* ordered Mg0.4Cd0.4Zn0.2Se (space group Imm2): DFT-PBEsol effective mass of electrons 0.12 m₀